First-principles data

polar Pca2₁ Hf0.5Zr0.5O2 containing Ba on 3.12% of cation sites together with compensating O-site vacancies on 1.56% of O sites, (001) layer strained biaxially by +1%, random alloy modelled by a single Zr16Hf15BaO63 SQS, no domain walls, long axis as 1 and polarization direction as 3, fluorite taken as the nonpolar reference by DFT (r2SCAN) (remark: not checked against measurements) → piezoelectric constant e33 -1.71 C/m2, piezoelectric constant e31 -2.63 C/m2, piezoelectric constant e32 -1.98 C/m2, piezoelectric constant e15 -0.50 C/m2, piezoelectric constant e24 0.49 C/m2
lanthanum-doped wurtzite Al0.75Sc0.25N (8.33% of cation sites), (0001)-oriented film at -1% biaxial strain, single Al32Sc12La4N48 special quasirandom structure, monodomain by DFT (PBEsol) (remark: not checked against measurements) → piezoelectric constant e33 2.23 C/m2, piezoelectric constant e31 -0.69 C/m2, piezoelectric constant e15 -0.52 C/m2, effective piezoelectric stress coefficient e31,f of a clamped film -1.85 C/m2